{"compound": "Cs2TlAsI6", "space_group": "R-3", "method": "HSE06", "computed energy gap [eV]": 1.14}